Q: What does PBE+D3(BJ) give for MoS8Ta4 in #164 (uniaxial strain ε = +0.75% along [0001])?
A: The density of states within about 0.4 eV of the Fermi energy is 0.486 states/eV per atom, the total energy per atom referenced to zero strain is 0.153 meV/atom and the stress along the uniaxial loading direction (positive for tension) is 0.534 GPa.

Q: What does DFT-PBEsol give for MgO12PbSb4 in #162?
A: The mean atomic volume is 13.1 Å³/atom.

Task: estimate the PBE0 result for ordered SnSe0.5Te0.5 in #38 (remark: doubtful).
Answer: calculated lowest direct bandgap 1.244 eV

Task: estimate the DFT-PBEsol result for TiS2 in P-3m1 (+3% biaxial strain in the (0001) plane, other dimensions held) (remark: doubtful).
Answer: density of states within about 0.2 eV of the Fermi energy 0.149 states/eV per atom

Task: estimate the DFT-PBE result for 1T-HfS2 in P-3m1.
Answer: average electron effective mass 0.55 m_0

Task: estimate the MACE-MPA-0 (machine-learned potential) result for AlCo4W in #216.
Answer: min. optical phonon freq. at Γ (imag. as negative) -46.71 1/cm

Q: What does DFT-PBEsol give for AlN2W in #156 (ε_biax = +2.4% in the (0001) plane)?
A: The mean atomic volume is 11.4 Å³/atom.

Task: estimate the SevenNet-l3i5 (machine-learned potential) result for Au3In3Ti2 in #38.
Answer: formation energy from the elements -0.19 eV/atom